Computed values

MACE-MPA-0 (machine-learned potential) predicts that Hf₃BN in R3m, rhombohedral (remark: without LO-TO splitting) has a highest zone-center phonon frequency of 547 cm-1.

TM predicts that Ru₂O₂IBr₃ in P1, triclinic has a density of states within about 0.2 eV of the Fermi level of 0.330 states/eV per atom.

M06-SX predicts that MgAg₂GeSe₄ in I4̄, tetragonal has a calculated smallest direct gap of 1.792 eV.

r2SCAN gives TaWGeSi₃ in P4mm, tetragonal ((100)-plane biaxial strain: +1.6%) (remark: without LO-TO splitting) a highest zone-center phonon frequency of 370 cm-1.

vdW-DF-C09 predicts that TiVS₂Te₂ in P6̄m2, hexagonal (remark: doubtful: it includes the strain energy of another functional's geometry) has a formation energy of -0.84 eV/atom.

SevenNet-0 (machine-learned potential) gives CrGa₄ in Im3̄m, cubic a formation energy of -0.13 eV/atom.

rev-vdW-DF2 predicts that Na₃Ag₃Sb₂ in R3̄m, rhombohedral (-1% uniaxial deformation along [0001]) has a calculated smallest direct gap of 0.543 eV.

r2SCAN gives Cr₃Si (trichromium silicide) in Fm3̄m, cubic (+0.8% uniaxial deformation along [001]) (remark: doubtful) a lowest optical phonon at the zone centre (negative if imaginary) of 209.8 cm⁻¹.

mBEEF gives HfVI6 in C2/m a net magnetic moment of 0.00 μB/atom.

WC predicts that ZrMnZn4 in F-43m has a net magnetic moment of 0.17 μB/atom.

PBEsol gives LaLuH₄ in P4/mmm, tetragonal ((1+1) SL) a resistivity times mean free path, ρλ (mean over directions) of 16.71 10⁻¹⁶ Ω m², a resistivity times mean free path, ρλ (in the basal plane) of 16.55 10⁻¹⁶ Ω m², a resistivity times mean free path, ρλ (along c) of 17.03 10⁻¹⁶ Ω m², a Poisson's ratio (Hill average) of 0.260, a longitudinal speed of sound in a polycrystal of 4.410 km/s and a transverse speed of sound in a polycrystal of 2.510 km/s.

PBEsol gives Ca₂CdZnSe₂S₂ in C2, monoclinic a volume of 27.2 Å³/atom.

PBEsol predicts that LaNi₂P₂ in I4/mmm, tetragonal (P = 5 GPa) has a density of states within about 0.2 eV of the Fermi level of 0.358 states/eV per atom, a Drude plasma energy (mean over directions) of 4.107 eV, a Drude plasma energy (in the basal plane) of 3.900 eV, a Drude plasma energy (along c) of 4.493 eV, a resistivity times mean free path, ρλ (mean over directions) of 14.74 10⁻¹⁶ Ω m² and a resistivity times mean free path, ρλ (in the basal plane) of 16.36 10⁻¹⁶ Ω m².

r2SCAN predicts that Ag₂HgGeS₄ in I4̄, tetragonal has a formation energy of -0.31 eV/atom.

GW (G0W0@HSE06) gives RbCdAs in P4/nmm, tetragonal (same cell size and shape as KCdAs) a calculated band gap of 1.21 eV.

HSE06 gives Sc4InN2S in P-6m2 (on the lattice of Sc4InC2S) a calculated band gap of 0.00 eV.

Measurements on BiSeBr (Pnma) find an optical gap of 1.5 eV (light polarised E parallel to c). HSE06+D3(BJ) gives BiSeBr (bismuth selenobromide) in R3m, rhombohedral a calculated band gap of 1.82 eV.

PBEsol predicts that Pb₃SnTi₂O₉ in P4mm, tetragonal (remark: doubtful: it relaxed to a cell whose proportions differ from the given one's by over 8%) has a formation energy of -2.06 eV/atom.

PBEsol predicts that In3Se2S2 in C2/m (-3% biaxial strain in the (001) plane) has a lowest optical phonon at the zone centre (negative if imaginary) of 58.05 cm⁻¹.

evGW0@r²SCAN gives NaAgO₂ in C2/c, monoclinic a calculated band gap of 3.55 eV.

rVV10 predicts that ZrSe₂ (zirconium diselenide) in R3̄m, rhombohedral has a lowest optical phonon at the zone centre (negative if imaginary) of 90.17 cm⁻¹.

r²SCAN+rVV10 gives SrCdOSe in P63mc a formation energy of -1.88 eV/atom.

BEEF-vdW gives B₂PSb in R3m, rhombohedral (remark: without LO-TO splitting) a highest zone-center phonon frequency of 766 cm-1.

MACE-MPA-0 (machine-learned potential) gives Y₆Pd₂LiZn₃ in I4mm, tetragonal (same cell size and shape as Y₆Pd₂LiAg₃) a lowest optical phonon at the zone centre (negative if imaginary) of 50.20 cm⁻¹.

PBEsol predicts that La₆MoSe₁₂ in R3̄, rhombohedral has a formation energy of -1.53 eV/atom.

OFR2 predicts that La₃CoSn in Pm3̄m, cubic has a density of states within about 0.2 eV of the Fermi level of 0.715 states/eV per atom.

HSE06 gives Pb₂MgSnTe₄ in R3m, rhombohedral ((112̄0)-plane biaxial strain: +1%) a lattice constant a of 4.506 Å, a lattice constant c of 44.42 Å, a density of 6.877 g/cm³, a mean distance to the nearest neighbour of 3.108 Å, a shortest distance from Te to its first shell of neighbours of 2.985 Å and a longest distance from Te to its first shell of neighbours of 3.341 Å.

rev-vdW-DF2 predicts that AgPbTeF in P4/nmm, tetragonal (remark: doubtful) has a mean electron effective mass of 0.28 m_e.

HSE06 gives MgHgSe₂ in P4̄m2, tetragonal ((001)-plane biaxial strain: +1.2%) a calculated band gap of 1.49 eV.

vdW-DF-cx gives CuCNSe in R3m, rhombohedral a calculated band gap of 1.97 eV.

HSE06+D3(BJ) gives Rb₂ZrCl₆ (rubidium hexachlorozirconate) in R3̄, rhombohedral ((112̄0)-plane biaxial strain: +3.6%) (remark: doubtful: the cells may differ in a second way, such as a distortion that only some of them made, so their differences needn't come from the stated change) a calculated smallest direct gap of 4.950 eV.

r2SCAN gives Y₂PdGa in P4/mmm, tetragonal a density of 6.634 g/cm³, a mean distance to the nearest neighbour of 3.049 Å, a lattice constant a of 3.536 Å, a lattice constant c of 7.085 Å and a mean distance from the Pd site to its 8 nearest neighbours of 3.034 Å.